Computed values

crystal & symmetry & method & result \\
\hline
intermetallic Zr₅Co₂Pd₁₃ & P4/m, #83 & r2SCAN meta-GGA & volume 15.6 Å³ per atom \\
niobium tungsten oxide NbWO₄ & P1̄, #2 & r2SCAN meta-GGA & density 8.25 g/cm³; cohesive energy 6.71 eV/atom; states at Fermi level 0.372 per eV per atom \\